Sc2HfPd3Ge3 (No. 38) by rev-vdW-DF2 (remark: doubtful: it includes the strain energy of another functional's geometry) -> heat of formation -0.85 eV/atom
IrNi3B2, (100) film, about 11 Å thick ({111} on the underlying cubic axes), with Co for the outermost Ir by r²SCAN -> magnetic moment 0.15 Bohr magnetons per atom
Ti2FePtSb2 (I-42d), (110) surface, 6.4 Å film by LDA -> computed minimum direct band gap 0.211 eV
(010) Sc6As5Se surface (No. 12), 11.5 Å film by PBEsol -> surface energy γ 1.60 J/m^2
(100) Ag8Al surface (No. 139), 12.8 Å film by PBEsol -> surface energy γ 1.18 J/m^2
(010) Pt2B surface (No. 70), 6.4 Å film by r2SCAN+SOC -> computed electronic band gap 0.00 eV
(010) LaNiGe2 surface (No. 62), 10.5 Å film by r²SCAN -> electronic density of states near the Fermi level (within about 0.2 eV) 0.538 states/eV per atom
(100) BaScSi surface (No. 129), 4.8 Å film by r²SCAN -> surface energy γ 0.76 J/m^2
Hf3Ta2NbC6 (No. 164), Pb-for-Hf substitution (Pb_Hf) (site 2 of 2), 1 in 9 by PET-OMat-S (machine-learned potential) -> ΔE_sub 8.44 eV
CuCoCl3Br (P1) by PBEsol -> magnetic moment 0.67 Bohr magnetons per atom
Ca2PdNi3As4 (No. 115), Au-for-Pd substitution (Au_Pd), 1 in 4 by r2SCAN+SOC -> electronic density of states near the Fermi level (within about 0.4 eV) 0.509 states/eV per atom
Sr2MgZn (P4/mmm), Li substituting for Zn, 25% Li by PBEsol -> electronic density of states near the Fermi level (within about 0.4 eV) 0.818 states/eV per atom
PtPdCu6 (P4/mmm), neutral Pd-on-Pt antisite, 32-atom cell by vdW-DF-cx -> electronic density of states near the Fermi level (within about 0.4 eV) 0.389 states/eV per atom
HfZr3Zn8 (P3m1) by HSE06 -> electronic density of states near the Fermi level (within about 0.4 eV) 0.789 states/eV per atom
WIr3, thin (100)-oriented layer, about 9 Å thick ({0001} on the underlying hexagonal axes), with Ni for the outermost Ir by HSE06 -> electronic density of states near the Fermi level (within about 0.2 eV) 0.544 states/eV per atom
CoGaSn (No. 216), Si-for-Ga substitution (Si_Ga), 1 in 8 by r²SCAN -> ΔE_sub 0.00 eV
Nb6CN2 (P-31m) by PET-OMat-S (machine-learned potential) (remark: without LO-TO splitting) -> top zone-centre optical mode 628 cm⁻¹
CaMg8Y3 (No. 156), Ti-for-Y substitution (Ti_Y) (next to 3 Ca, 12 Mg and 1 Y), 1 in 9 by r²SCAN -> ΔE_sub 1.45 eV
wurtzite MgTe (P63mc), Br substituting for Te, 1 in 18 by HSE06 (remark: doubtful: the k-mesh, or the interpolation on it, may be too coarse) -> computed largest gap near E_F 2.675 eV, total spin moment per cell 1 μ_B, highest spin moment of any atom 0.023 μ_B; vs expt.: undoped MgTe (β, wurtzite, P63mc): band gap = 3.49 eV (direct)
NaInSi2O6 (C2/c), B substituting for Si, 1 in 8 by r2SCAN+rVV10 -> total spin moment per cell 1 μ_B, highest spin moment of any atom 0.595 μ_B
(110) CoPt2Ni surface (No. 25), 4.3 Å film by HSEsol -> work function Φ 5.19 eV
Sr2Cu2ZnO2S2 (I4/mmm), (100) surface, 6.0 Å film by HSE06 -> electron affinity χ 2.85 eV
Y7Co2Te2 (Imm2) by r²SCAN -> cell parameter a 3.866 angstrom, lattice constant b 15.66 angstrom, c 9.565 angstrom
La2CoGe2 (C2/m), neutral La vacancy (11-fold site), 30-atom cell by r²SCAN -> average outward displacement of the defect's nearest neighbors 0.050 angstrom, greatest distance moved by any host atom 0.201 angstrom